Simulation summary

β-Si3N4(0001) (NH2: 6.0 nm⁻², NH: 6.0 nm⁻²), band of the scissor of NH2 bonded to Si (6 modes per cell) at the reacting site before the step N-H* + HfBr4 → N-HfBr3* + HBr, cell area 1.5 nm² by r2SCAN+rVV10 (remark: such values missed their lab check in r2SCAN+rVV10) => harmonic wavenumber (intensity-weighted mean) 1534 cm-1, harmonic wavenumber with D in place of H 1153 cm-1
Re_6 cluster on monolayer MoTe2, no reaction with the surface by rev-vdW-DF2 (remark: the same calculation in r2SCAN+rVV10 missed its lab check; rests on an intact structure that is metastable against reacting with the surface) => energy of the heaped or upright form less the flat-lying form -3.02 eV
amorphous In-Ga-Zn oxide (In:Ga:Zn = 2:1:1), O atom (neighbours Ga at 1.88 Å (which has 3 O), In at 2.10 Å (5 O), In at 2.15 Å (5 O); 3.01 Å from the defect) at an O vacancy with one H 2.3 Å away (charge -1; as H on metal; the missing O was bonded to 1 In and 2 Ga; the metals nearest to the vacant site are Ga at 1.7 Å, In at 1.7 Å, Ga at 2.2 Å, Zn at 3.2 Å and In at 3.2 Å) by r2SCAN ΔSCF (remark: not checked against measurements; a learned potential made the glass; it may ionize in a larger cell; metals trap two of the electrons, and in HSE06 such forms are almost never as stable as charge +1; without the cell's charged background, about 0.2 eV higher per unit of positive charge) => core-level O 1s binding-energy shift (relative to its element's mean in the defect-free film) -0.24 eV
tetragonal strontium titanium oxide (space group I4/mcm, no. 140), Re substitutional on Ti, N↑ − N↓ equivalent to 2 μB at q = +1 and 3 μB at q = 0 by r²SCAN (remark: depends on the cell's size; may include a distortion of the host itself) => mass-weighted displacement ΔQ between the charge states (+1/0) 1.35 amu^½ Å, largest displacement of an atom between the charge states (+1/0) 0.06 Å